Simulation summary

Crystal, Functional, Remark, Valence offset (film less substrate) [eV], Conduction offset (film less substrate) [eV]
I4/mmm Sr4As2O(001) on I-42d ZnGeAs2(100), r2SCAN+rVV10 with HSE06 band edges, -, -0.52, 0.21
Ag2SO4 (011) (Fddd)/SiGe (110) (F-43m) interface, r2SCAN+rVV10 with HSE06 band edges, -, -2.99, -0.84
RuSb2 (110) (Pnnm)/RbHoSe2 (10-14) (R-3m) interface, r2SCAN+rVV10 with HSE06 band edges, 4f levels left out, 0.78, -1.26
BeS (100) (F-43m)/Zn3P2 (001) (P42/nmc) interface, r2SCAN+rVV10 with HSE06 band edges, -, -2.40, 0.51
Ca3SnO (110) (Pm-3m)/PtS (101) (P42/mmc) interface, r2SCAN+rVV10 with HSE06 band edges, -, 1.08, -0.25
P-4m2 AlGaAs2(100) [zincblende (110)] on I-42d CuAlSe2(110), r2SCAN+rVV10 with HSE06 band edges, not checked against measurements, 0.60, 0.04
Immm CsO(010) on F-43m GaSb(111)A, r2SCAN+rVV10 with HSE06 band edges, -, -1.53, 1.08
F-43m InAs(110) on I-42d AgAlTe2(110), HSE, not checked against measurements, 0.15, -1.52
BAs (110) (F-43m)/Lu2Ti2O7 (110) (Fd-3m) interface, r2SCAN+rVV10 with HSE06 band edges, -, 3.30, 0.78
ScVO4 (100) (I41/amd)/HfSiO4 (100) (I41/amd) interface, r2SCAN+rVV10 with HSE06 band edges, -, 0.10, -3.05
NdN (100) (Fm-3m)/SrS (100) (Fm-3m) interface, r2SCAN+rVV10 with HSE06 band edges, 4f levels left out, 1.35, -1.57
AlSb (100) (F-43m)/LaSF (001) (P4/nmm) interface, r2SCAN+rVV10 with HSE06 band edges, -, 2.22, 1.42
P63mc MgTe(10-10) on Fd-3m C(111), r2SCAN+rVV10 with HSE06 band edges, -, 1.23, -0.96
"AgInSe2 (101) (I-42d)/CdSnAs2 (101) (I-42d) interface, lattice match 2", HSE, this method missed its lab check, -0.99, -0.29
"I-42d AgInTe2(001) on P-4m2 CdZnTe2(001) [zincblende (100)], fit 4", r2SCAN+rVV10, not checked against measurements, 0.30, -0.43
BaTiF6 (01-12) (R-3m)/GaF3 (10-14) (R-3c) interface, r2SCAN+rVV10 with HSE06 band edges, -, 1.26, 0.13
InP (110) (F-43m)/LaOF (100) (P4/nmm) interface, r2SCAN+rVV10 with HSE06 band edges, -, 2.83, -2.18
BeS (110) (F-43m)/ZnCN2 (110) (I-42d) interface, r2SCAN+rVV10 with HSE06 band edges, -, 0.61, -0.23
AlGaAs2 (112) (P-4m2) [zincblende (110)]/MgAl2O4 (110) (Fd-3m) interface, r2SCAN+rVV10 with HSE06 band edges, -, 3.90, -1.62
"InGaAs2 (112) (P-4m2) [zincblende (110)]/AgInSe2 (110) (I-42d) interface, lattice match 2", HSE, not checked against measurements, 0.54, 0.24
"HgCdTe2 (112) (P-4m2) [zincblende (110)]/AgInTe2 (110) (I-42d) interface, lattice match 3", r2SCAN+rVV10 with dielectric-dependent hybrid r2SCAN band edges, not checked against measurements, -0.03, -0.46
CuAlS2 (110) (I-42d)/YF3 (010) (Pnma) interface, r2SCAN+rVV10 with HSE06 band edges, -, 5.19, -1.99
Sr2NI (10-14) (R-3m)/In6S7 (001) (P21/m) interface, r2SCAN+rVV10 with HSE06 band edges, -, -1.30, 0.79
Ca4As2O (001) (I4/mmm)/BaHCl (001) (P4/nmm) interface, r2SCAN+rVV10 with HSE06 band edges, -, 2.08, -0.50
ScAlN2 (110) (Pmc21) [wurtzite (10-10)]/Sr3SiO (100) (Pnma) interface, r2SCAN+rVV10 with HSE06 band edges, -, -3.01, 0.52
Li3NbO4 (100) (I-43m)/KAuO2 (010) (Pmmm) interface, r2SCAN+rVV10 with HSE06 band edges, -, -2.87, -0.28
ZnTe (110) (F-43m)/Al5C3N (0001) (P63/mmc) interface, r2SCAN+rVV10 with HSE06 band edges, -, 0.13, -0.14
"MgSiAs2 (101) (I-42d)/ZnSnP2 (101) (I-42d) interface, lattice match 2", r2SCAN+rVV10 with HSE06 band edges, not checked against measurements, -0.13, -0.09
Pbam PbZrO3(001) on C2/m Sb2AsS2(20-1), r2SCAN+rVV10 with HSE06 band edges, -, -2.04, 0.89
Sb2S3 (100) (Pnma)/InGaP2 (100) (P-4m2) [zincblende (110)] interface, r2SCAN+rVV10 with HSE06 band edges, -, -0.83, -0.83
TeO3 (01-12) (R-3c)/CdP2 (010) (Pna21) interface, r2SCAN+rVV10 with HSE06 band edges, -, -1.76, -0.74
"AlInP2 (100) (P-4m2) [zincblende (110)]/Si3Ge (112) (P-4m2) [diamond structure (110)] interface, lattice match 2", r2SCAN+rVV10, not checked against measurements, -0.79, 0.56